Computed values

triclinic Zn2(BO3)(OH)·H2O (space group P1)
functional: r²SCAN+rVV10
shortest H–O distance: 0.97 Å
shortest B–O distance: 1.37 Å
shortest Zn–O distance: 1.91 Å

trigonal CsKTeO3 (space group P-3m1)
functional: r2SCAN meta-GGA
shortest Te–O distance: 1.86 Å
shortest K–O distance: 2.73 Å
shortest Cs–O distance: 3.29 Å